Simulation summary

| formula | space group | system | functional | result |
|---|---|---|---|---|
| CrP | P63/mmc | (11-20) surface, 7.6 Å film | SevenNet-l3i5 (machine-learned potential) | surface energy γ 1.3 J m⁻² |
| HfZrO4 | P21 | (001) surface, 15.6 Å film | PBE | E_vac − E_VBM 4.3 eV |